DFT results

| Crystal | Symmetry | Method | Volume [Å³ per atom] |
|---|---|---|---|
| Y23AgAl8O48 | No. 1 | DFT (r2SCAN) | 13.0 |
| ScWN | P4/nmm | DFT (r2SCAN) | 13.3 |
| Hf2C | No. 166 | DFT (r2SCAN) | 16.3 |
| Nb2MoAu2 | I4/mmm | optB86b-vdW | 17.1 |